First-principles data

CaNbSi2O7 [C2], neutral O vacancy (V_O) (site 2 of 4), 33-atom host supercell by r²SCAN => average outward displacement of the defect's nearest neighbors -0.295 Å, displacement d_max of the most displaced host atom 0.319 Å
HfTiRh6 [P4/mmm], neutral Hf vacancy (V_Hf), 32-atom host supercell by r²SCAN => average outward displacement of the defect's nearest neighbors -0.062 Å, displacement d_max of the most displaced host atom 0.085 Å
Cu2CrSe4 [I-42m], neutral Cu vacancy, 35-atom cell by r2SCAN+rVV10 => average outward displacement of the defect's nearest neighbors -0.125 Å, displacement d_max of the most displaced host atom 0.143 Å
Hf8Al4CN3 [P-3m1], neutral Hf vacancy (V_Hf) (site 4 of 4), 48-atom host supercell by r²SCAN => average outward displacement of the defect's nearest neighbors 0.095 Å, displacement d_max of the most displaced host atom 0.108 Å
MgCd2Hg2S5 [Imm2], neutral Hg vacancy (V_Hg) (site 2 of 2), 30-atom host supercell by r²SCAN => average outward displacement of the defect's nearest neighbors -0.119 Å, displacement d_max of the most displaced host atom 0.156 Å
Ba5Sr5Mg2 [C2/m], neutral Sr vacancy (V_Sr) (12-fold site), 36-atom host supercell by r²SCAN => average outward displacement of the defect's nearest neighbors -0.016 Å, displacement d_max of the most displaced host atom 0.093 Å
Hf5TiN5 [C2/m], neutral N vacancy (V_N) (site 1 of 3), 33-atom host supercell by r²SCAN => average outward displacement of the defect's nearest neighbors 0.044 Å, displacement d_max of the most displaced host atom 0.069 Å
BaIr2BP [I4mm], neutral antisite B on the P sublattice (B_P), 25-atom host supercell by r²SCAN => average outward displacement of the defect's nearest neighbors -0.004 Å, displacement d_max of the most displaced host atom 0.066 Å
Ca2Pd4InSn [P-3m1], neutral Sn vacancy (V_Sn), 32-atom host supercell by r²SCAN => average outward displacement of the defect's nearest neighbors 0.063 Å, displacement d_max of the most displaced host atom 0.130 Å
melilite-type Sr2MnSi2O7, neutral Mn vacancy (V_Mn), 48-atom host supercell by HSE => average outward displacement of the defect's nearest neighbors 0.117 Å, displacement d_max of the most displaced host atom 0.300 Å
Ga3AlAs4 [Pmm2], neutral antisite Al on the Ga sublattice (Al_Ga) (site 2 of 2), 32-atom host supercell by GGA-PBEsol => average outward displacement of the defect's nearest neighbors -0.005 Å, displacement d_max of the most displaced host atom 0.005 Å
YPd4Zn8 [C2/m], neutral Zn-on-Pd antisite, 26-atom cell by r²SCAN => average outward displacement of the defect's nearest neighbors -0.011 Å, displacement d_max of the most displaced host atom 0.131 Å
Ta2NbSb [P42/mmc], neutral antisite Ta on the Sb sublattice (Ta_Sb), 32-atom host supercell by r²SCAN => average outward displacement of the defect's nearest neighbors -0.024 Å, displacement d_max of the most displaced host atom 0.029 Å
Hf3GeO8 [P2/m], neutral Hf vacancy (V_Hf) (site 1 of 2), 24-atom host supercell by HSE => average outward displacement of the defect's nearest neighbors 0.150 Å, displacement d_max of the most displaced host atom 0.369 Å
Mg3Sn2ZnO6 [Pm], neutral O vacancy (next to 1 Mg and 3 Sn), 24-atom cell by r2SCAN+D3(BJ) => average outward displacement of the defect's nearest neighbors -0.017 Å, displacement d_max of the most displaced host atom 0.234 Å
GaAsS3Se [P1], neutral antisite Se on the S sublattice (Se_S) (site 3 of 3), 36-atom host supercell by r²SCAN => average outward displacement of the defect's nearest neighbors 0.045 Å, displacement d_max of the most displaced host atom 0.076 Å
V4AuAlC2 [P-6m2], neutral antisite Au on the Al sublattice (Au_Al), 32-atom host supercell by r²SCAN => average outward displacement of the defect's nearest neighbors 0.018 Å, displacement d_max of the most displaced host atom 0.038 Å
SnSi2 [Pm], neutral Si vacancy (V_Si) (site 3 of 8), 24-atom host supercell by r²SCAN => average outward displacement of the defect's nearest neighbors -0.134 Å, displacement d_max of the most displaced host atom 0.424 Å
MgAg6Al [P-6m2], neutral Ag vacancy (V_Ag) (site 1 of 2), 24-atom host supercell by r²SCAN => average outward displacement of the defect's nearest neighbors -0.034 Å, displacement d_max of the most displaced host atom 0.093 Å
Ge10Si5C [P1], neutral Ge vacancy (site 10 of 10), 32-atom cell by r²SCAN => average outward displacement of the defect's nearest neighbors -0.614 Å, displacement d_max of the most displaced host atom 2.020 Å
Ba3LaTi4O12 [P4/mmm], neutral Ba vacancy (site 2 of 3), 40-atom cell by GGA-PBEsol => average outward displacement of the defect's nearest neighbors 0.035 Å, displacement d_max of the most displaced host atom 0.214 Å
Au7AgGa2Sb2 [I4/mmm], neutral Au vacancy (6-fold site), 24-atom cell by r²SCAN => average outward displacement of the defect's nearest neighbors -0.212 Å, displacement d_max of the most displaced host atom 1.045 Å
Mo2RuAl5 [P4/mmm], neutral antisite Al on the Mo sublattice (Al_Mo) (next to 12 Al), 32-atom host supercell by r²SCAN => average outward displacement of the defect's nearest neighbors 0.019 Å, displacement d_max of the most displaced host atom 0.087 Å
Ca2Pt4GaSn3 [P-4m2], neutral Ca vacancy (V_Ca), 30-atom host supercell by r²SCAN => average outward displacement of the defect's nearest neighbors -0.008 Å, displacement d_max of the most displaced host atom 0.166 Å